DFT results

According to PBEsol ΔSCF on r2SCAN+rVV10 geometries, a surface Ti atom (bonded to 5 N, and to O of the adsorbate; 0.1 Å below the adsorbate-free surface's top heavy atom) beside intact adsorbed SiMe3(OEt) on pristine TiN(100) (coverage 0.86 × 10¹⁴ cm⁻²) (remark: its lab check passed, but had no case like this; its calibration, in a metal, may not carry over) has a Ti 2p3/2 binding energy (referenced to the Fermi level, calibrated to one measured line) of 454.92 eV.